First-principles data

compound & space group & functional & remark & energy relative to the Pbcm structure [meV/atom] \\
\hline
α-PbO & - & rev-vdW-DF2 & - & -4.21 \\
WO3 & Pm-3m & r2SCAN & doubtful: it includes the strain energy of another functional's geometry & 44.28 \\